DFT results

| crystal | symmetry | system | theory | remark | result |
|---|---|---|---|---|---|
| Ag2BrF | Amm2, No. 38 | P = 8 GPa | PBEsol | doubtful | lattice constant b 3.636 Å |
| S5Se3Sn4 | P3m1, No. 156 | - | MACE-MPA-0+D3(BJ) (machine-learned potential) | - | compression modulus 36 GPa |
| AlB3N4 | Amm2, No. 38 | P = 2 GPa | GFN1-xTB (tight binding) | - | atomic volume 10.5 Å³/atom |
| CdHgMn2 | Fm-3m, No. 225 | -1.2% [111] uniaxial strain | LDA | - | net magnetization 0.00 μ_B/atom |
| SrCaSn2O6 | I-42m | - | LAK | doubtful | hole effective mass m_h* harmonically averaged over directions 1.649 m_e |
| AlGa2N4Y | R3m, No. 160 | - | SevenNet-l3i5 (machine-learned potential) | without LO-TO splitting | highest-frequency Γ mode without LO–TO splitting 687 cm-1 |
| YSc2InN4 | I-4m2 | - | r2SCAN | - | hole effective mass m_h* harmonically averaged over directions 0.428 m_e |
| 2H-Au | - | - | PBE | - | lowest q = 0 optical phonon frequency ν_opt (minus sign if imaginary) 39.82 cm-1 |